Simulation summary

1. zinc-blende CdTe, Mn at the Cd position: HSE06 (remark: this method missed its lab check) only stable charge 0.00 e
2. ordered In0.5Al0.5P (No. 115), K interstitial defect: DD-RSH-CAM (remark: the carriers may be the host's own; a lower state may be missing; a further charge may be stable; this method missed its lab check) only stable charge 1 e